Simulation summary

Mn3(BO3)2 [R32, no. 155] by r2SCAN+U → net spin moment 0.00 μ_B/atom